LaCu<sub>2</sub>P<sub>2</sub> [I4/mmm]
functional: WC
calculated bandgap energy: 0.00 eV

Pb4MgS3Se2 [I4mm]
functional: hybrid DFT (HSE06)
E<sub>form</sub>: -0.72 eV/atom

Ga₂Li₂SeSTe₂ [P1, No. 1]
functional: mBJ
remark: doubtful
electron effective mass: 0.65 m_e

Rb<sub>2</sub>MgHgF<sub>6</sub> [Fm-3m]
functional: PET-MAD-S 1.6 (machine-learned potential)
polycrystalline longitudinal elastic wave velocity v<sub>l</sub>: 4.269 km s⁻¹
transverse acoustic velocity v<sub>T</sub> in polycrystalline form: 2.107 km s⁻¹
elastic Debye temperature θ<sub>D</sub>: 281.0 K

ScAlO<sub>2</sub>Cl<sub>2</sub> [Pmm2]
functional: r2SCAN+D3(BJ)
lowest ω<sub>opt</sub>(Γ) (< 0 if imaginary): 71.73 cm^-1

SnCo<sub>3</sub>Ge<sub>2</sub> [P6/mmm]
functional: HSEsol
remark: without LO-TO splitting
highest Γ-point phonon frequency: 349 cm^-1

MnSb<sub>2</sub> [Pnnm]
functional: PET-OMat-S (machine-learned potential)
cell volume per atom: 20.9 Å³/atom

PdCu<sub>2</sub> [C2/m], at 8 GPa
functional: PET-OMat-S (machine-learned potential)
remark: without LO-TO splitting
highest Γ-point phonon frequency: 259 cm^-1

LiNbTeO6 [R3]
functional: DFT (r2SCAN)
E<sub>form</sub>: -2.07 eV/atom

TaRuPt<sub>4</sub> [F-43m], on the lattice of TaRuNi4
functional: DFT (PBEsol)
remark: without LO-TO splitting
highest Γ-point phonon frequency: 535 cm^-1

Al<sub>2</sub>SnS [I-42d]
functional: DFT (LDA)
electron effective mass: 0.29 m_e

RhAl [P213]
functional: r2SCAN-L
cell volume per atom: 13.9 Å³/atom

YRhAgZn [F-43m]
functional: DFT (PBEsol)
electronic DOS in a window of about ±0.2 eV centered on the Fermi energy: 0.574 states/eV per atom
average band velocity magnitude at E<sub>F</sub>: 5.544 10⁵ m/s
C<sub>11</sub>: 111.7 GPa
C<sub>12</sub>: 113.7 GPa
C<sub>44</sub>: 11.17 GPa

ZrGeSb [P4/nmm], +2% uniaxial strain along [001], other dimensions held
functional: SevenNet-l3i5 (machine-learned potential)
remark: without LO-TO splitting
highest Γ-point phonon frequency: 164 cm^-1

Rb<sub>2</sub>PtSe<sub>2</sub> [Immm]
functional: DFT (PBEsol)
cell volume per atom: 28.5 Å³/atom

ZrHf<sub>3</sub>CN<sub>3</sub> [Amm2]
functional: hybrid DFT (HSE06)
electronic DOS in a window of about ±0.2 eV centered on the Fermi energy: 0.235 states/eV per atom